Within r2SCAN+rVV10, Zr(NMe2)4 adsorbed on dried amorphous SiO2, with strained, exposed Si and 1.4 free OH per nm² (coverage 0.69 per nm², intact) (remark: one small patch, and a learned potential made the glass; the surface is metastable, as it has a lower form) is found to have a deformation energy of the surface of 3.52 eV, a deformation energy of the adsorbate of 2.10 eV, an interaction energy of the deformed adsorbate and surface of -9.54 eV and a nonlocal dispersion term of the adsorption energy of -0.75 eV.

MeSO3H adsorbed on Si(100)-(2×1), with one H on each dimer atom (coverage 0.85 per nm², intact) was studied in r2SCAN+rVV10, where its deformation energy of the surface equals 0.02 eV, its deformation energy of the adsorbate equals 0.01 eV, its interaction energy of the deformed adsorbate and surface equals -0.45 eV and its nonlocal dispersion term of the adsorption energy equals -0.24 eV.

TaBr₅ adsorbed on the bare (111) facet of Cu (coverage 1.14 per nm², intact) was studied in r2SCAN+rVV10, where its deformation energy of the surface equals 0.13 eV, its deformation energy of the adsorbate equals 1.98 eV, its interaction energy of the deformed adsorbate and surface equals -4.46 eV, its nonlocal dispersion term of the adsorption energy equals -0.96 eV, its zero-point energy change on adsorption equals 0.00 eV and its highest harmonic wavenumber of the adsorbate equals 238 cm-1.

Within r2SCAN+rVV10, AlMe2Cl adsorbed on AlN(0001), with NH2 on three in four of the top Al atoms and NH3 on the rest (coverage 1.00 per nm², intact) (remark: the slab has an unscreened polarization field) is found to have a deformation energy of the surface of 0.57 eV, a deformation energy of the adsorbate of 0.70 eV, an interaction energy of the deformed adsorbate and surface of -2.68 eV and a nonlocal dispersion term of the adsorption energy of -0.36 eV.